Within PBEsol+D3(BJ)+SOC, PoTeSe4 (P2/m) (remark: doubtful: it includes the strain energy of another functional's geometry) is found to have a mixing enthalpy with respect to R-3m TeSe2 and R-3m PoSe2 of 0.866 meV per atom.